We ran PET-OMAD-S (machine-learned potential) on a (010)-oriented orthorhombic MgGeN2 surface (16.6 Å thin film) and found that its surface energy γ is 1.77 J/m^2.
When the (101) surface of Li4WO4 (I4/m) (5.9 Å film) is calculated with GGA-PBE, the surface energy γ is 0.43 J/m^2.
We ran r²SCAN on a (001)-oriented Sr2AuC surface (Cmcm) (12.5 Å thin film) (remark: doubtful: it includes the strain energy of another functional's geometry) and found that its surface energy γ is 0.54 J/m^2.
We ran GGA-PBE on a (111)-oriented bcc Fe surface (Im-3m) (12.2 Å thin film) and found that its surface energy γ is 2.76 J/m^2. Experimentally, Fe (δ, Im-3m) has a mean surface energy of 2.08 J/m² (solid at melting point).
We ran GGA-PBEsol on a (010)-oriented TiSe surface (Pnma) (6.8 Å thin film) and found that its surface energy γ is 1.19 J/m^2.
When a (001)-oriented MoAl12 surface (Im-3) (3.8 Å thin film) is calculated with GGA-PBEsol, the surface energy γ is 1.38 J/m^2.
When the (100) surface of B2Te5 (I4/m) (4.0 Å film) is calculated with GGA-PBE, the surface energy γ is 0.27 J/m^2.
When a (11-20)-oriented GeSi3C3Sn surface (P3m1) (8.4 Å thin film) is calculated with r²SCAN (remark: doubtful: it includes the strain energy of another functional's geometry), the surface energy γ is 0.95 J/m^2.
We ran PW91 on a (100)-oriented rutile TiO2 surface (6.9 Å thin film) (remark: doubtful: it includes the strain energy of another functional's geometry) and found that its surface energy γ is 0.74 J/m^2. Experimentally, TiO2 (rutile, P42/mnm) has a mean surface energy of 2.2 J/m² (anhydrous surface).
When a (001)-oriented Ni3In2Bi2 surface (C2/m) (10.5 Å thin film) is calculated with PET-OMat-S (machine-learned potential), the surface energy γ is 0.49 J/m^2.
We ran SevenNet-l3i5 (machine-learned potential) on a (001)-oriented Sr2CuO3 surface (Immm) (6.3 Å thin film) and found that its surface energy γ is 0.60 J/m^2.
When the (010) surface of SnSi2CGe2 (Imm2) (3.8 Å film) is calculated with GGA-PBEsol, the surface energy γ is 0.80 J/m^2.